With r2SCAN+rVV10, we obtain for the band of the antisymmetric Si-Cl stretch of Cl bonded to Si (2 modes per cell) at the reacting site after the step O-H* + Si(nPr)Cl3 → O-SiCl3* + C3H8 on hydroxylated α-cristobalite SiO$_2$(101) (single silanols, 4.9 OH/nm²) (1.6 nm² supercell) (remark: not checked against measurements; the product may have lower forms) an integrated IR absorption intensity per cell, polarised along the surface normal of 1.7 km/mol. Calculations on the reaction HfCl4 → HfCl3* + Cl* at a full inhibitor layer of acetylacetone (enol) (bound by Hacac → C5H7O2* + ½ H2; 3.3 per nm²), less one molecule per cell, on clean (110) surface of molybdenum (in-plane cell area 1.54 nm², pressure of the gas 10 Pa) with transition-state theory on optB88-vdW//r2SCAN+rVV10 (remark: not checked against measurements; the product can fall back, so it assumes a further step that takes 1 s; with estimated vibrations) yield a log10 of the site-normalized net reaction rate in s⁻¹ at 150 °C, with competing channels neglected of -0.2, a log10 of the site-normalized net reaction rate in s⁻¹ at 250 °C, with competing channels neglected of -0.6 and a log10 of the site-normalized net reaction rate in s⁻¹ at 350 °C, with competing channels neglected of -2.5. With r²SCAN, we obtain for In-site Er in GaInO4Zn [R3m] a Bader charge of the Er atom in charge state 0 of 2.21 e. With r²SCAN, we obtain for beta-lithium aluminide [Fd-3m, no. 227] (at the r2SCAN equilibrium geometry) a mean Fermi velocity v$_F$ of 5.67 ×10⁵ m/s. Calculations on Hf(NEtMe)4 adsorbed on hydroxylated monoclinic HfO2(-111), with 2.3 terminal OH and 2.3 bridging OH per nm² (not dissociated, surface concentration 0.76E14 cm-2) with RPBE-D3//r2SCAN+rVV10 (remark: not checked against measurements) yield an E$_{slab}$+ads − E$_{slab}$ − E$_{ads}$,free of -1.80 eV. Calculations on NH$_2$/Si(100)-(2×1)-Cl (one Cl bonded to each dimer atom) (not dissociated, surface concentration 0.85E14 cm-2) with r2SCAN+rVV10 (remark: at best metastable, as a reacted form is lower in r2SCAN+rVV10; a bond of the surface opens; some Bader basins are ill defined) yield a Bader net charge on the adsorbed molecule or its fragments of -0.76 e. With harmonic transition-state theory on optB88-vdW//rev-vdW-DF2, we obtain for the reaction Ir(C2H4)(Cp)* → Ir(Cp)* + C2H4* on Ir(111) (remark: the same calculation in rev-vdW-DF2 missed its lab check on barriers; the barrier may be far too high, as the path may not begin at the reactant's lowest pose) a log10(k$_1$/s⁻¹), forward step, T = 200 °C of 3.7, a log10(k$_1$/s⁻¹), forward step, T = 300 °C of 5.5, a log10(k$_1$/s⁻¹), forward step, T = 400 °C of 6.7 and a log10 k$_b$ (s⁻¹ per site, unit coverages) at 300 °C of 1.0. Calculations on the CH$_2$CO adsorbate on Ru(10-11) with detailed balance with unit sticking on RPBE//rev-vdW-DF2 (remark: the same calculation in rev-vdW-DF2 missed its lab check on binding energies) yield a desorption rate constant at 200 °C, log10(k/s⁻¹) of 3.0, a desorption rate constant at 300 °C, log10(k/s⁻¹) of 5.6 and a desorption rate constant at 400 °C, log10(k/s⁻¹) of 7.5.